* low-density amorphous SiO2, one Xe atom, in the ring of 10 Si and 10 O forming one cell's limiting constriction, whose centre lies 2.88 Å from the nearest atom of the undistorted network, shortest contact 3.08 Å for Xe···O: r²SCAN+rVV10 (remark: not checked against measurements; the glass is a bond-switching model; the top is approximate, as no saddle converged) permeation activation energy E_P (maximum along the most favorable pathway through the glass, measured from the free gas) 0.23 eV, migration energy E_m (deepest site to the peak of the lowest-barrier path across the glass) 0.59 eV, zero-point contribution to the permeation barrier 0.01 eV